- second TS in the aqueous Ti-O bond-breaking reaction between HCl and the TiF3-OTi(OH)3 cluster model of TiO2, 3 further explicit waters, etchant at 1 mol/L, its parts already together, a path on which the metal first binds the new group; at this point: H transfer: ωB97M-V/SMD//B3LYP-D4 WBI of the Ti–O bond to the leaving group 0.56, charge of the central Ti in Knizia's intrinsic atomic orbital scheme 1.55 e, charge of the departing O atom in the intrinsic atomic orbital basis -0.79 e
- aqueous-phase Ti(OH)3-OTi(OH)3, before the bond indicated by the dash is attacked: ωB97M-V/SMD//B3LYP-D4 WBI of the Ti–O bond to the leaving group 0.99, charge of the central Ti in Knizia's intrinsic atomic orbital scheme 1.53 e, charge of the departing O atom in the intrinsic atomic orbital basis -0.75 e, E(HOMO) -11.124 eV, E_LUMO (possibly a diffuse state) 0.459 eV
- initial intermediate in aqueous-phase Ti–O bond breaking by H3PO4 in the Ti(OH)3–OTi(OH)3 cluster model of TiO2, 3 further explicit waters, etchant at 1 mol/L, a path on which the metal first binds the new group; at this point: with the bond whole and a new group other than water on the metal: ωB97M-V/SMD//B3LYP-D4 WBI of the Ti–O bond to the leaving group 0.70, charge of the central Ti in Knizia's intrinsic atomic orbital scheme 1.44 e, charge of the departing O atom in the intrinsic atomic orbital basis -0.76 e
- the second intermediate in the aqueous cleavage of the Ti-O bond of Ti(OH)3-OTi(OH)3 (a cluster model of TiO2) by H3PO4, 3 further explicit waters, etchant at 1 mol/L, a path on which the metal first binds the new group; at this point: with the bond whole and a new group other than water on the metal: ωB97M-V/SMD//B3LYP-D4 WBI of the Ti–O bond to the leaving group 1.07, charge of the central Ti in Knizia's intrinsic atomic orbital scheme 1.48 e, charge of the departing O atom in the intrinsic atomic orbital basis -0.68 e
- first intermediate in the aqueous cleavage of the Ti-O bond of Ti(OH)3-OSi(OH)3 (a cluster model of a silicate of Ti) by HF2⁻, 3 further explicit waters, etchant at 1 mol/L, a path on which the metal first binds the new group; at this point: with the bond whole and a new group other than water on the metal: ωB97M-V/SMD//B3LYP-D4 WBI of the Ti–O bond to the leaving group 0.76, charge of the central Ti in Knizia's intrinsic atomic orbital scheme 1.46 e, charge of the departing O atom in the intrinsic atomic orbital basis -0.96 e, Wiberg bond order (WBO) of the new titanium–fluorine bond 0.64
- the second intermediate in the aqueous cleavage of the Ti-O bond of Ti(OH)3-OSi(OH)3 (a cluster model of a silicate of Ti) by HF with H3O⁺, 3 further explicit waters, etchant at 1 mol/L, its parts already together, a path on which the metal first binds the new group; at this point: with the bond whole and a new group other than water on the metal: ωB97M-V/SMD//B3LYP-D4 WBI of the Ti–O bond to the leaving group 0.37, charge of the central Ti in Knizia's intrinsic atomic orbital scheme 1.50 e, charge of the departing O atom in the intrinsic atomic orbital basis -0.87 e, Wiberg bond order (WBO) of the new titanium–fluorine bond 0.72
- fifth transition state in the aqueous cleavage of the Ti-O bond of Ti(OH)3-OTi(OH)3 (a cluster model of TiO2) by HO2⁻ (keeping its O-O bond), 3 further explicit waters, etchant at 1 mol/L, a path on which the metal first binds the new group; at this point: Ti-O breaks: ωB97M-V/SMD//B3LYP-D4 WBI of the Ti–O bond to the leaving group 0.09, charge of the central Ti in Knizia's intrinsic atomic orbital scheme 1.48 e, charge of the departing O atom in the intrinsic atomic orbital basis -0.85 e